[HISS] Si vacancy plus 3 H atoms near the interface of Si3N4 on an Si(001) substrate, Si side of interface 1, d = 1.2 Å (remark: one site in one model; the defect moves or rebonds away from this site; includes a wider rearrangement of the stack; a nearby site is lower; a lower state of another sort isn't counted; its depth differs with its charge; not checked against measurements): total detachment energy of 3 H to free atoms at unchanged charge state +1 = 10.08 eV
[DFT (r2SCAN)] Si vacancy with added 3 H near the interface of nitrided SiO2 on 4H-SiC(11-20), 2.2 Å from interface 1, 4H-SiC side (remark: one site in one model; the defect moves or rebonds away from this site; includes a wider rearrangement of the stack; not checked against measurements): total detachment energy of 3 H to free atoms at unchanged charge state +1 = 10.61 eV, total detachment energy of 3 H to free atoms at unchanged charge state 0 = 12.02 eV, binding energy (positive if bound) relative to 3 free H atoms (Fermi level at mid-gap of 4H-SiC) = 12.01 eV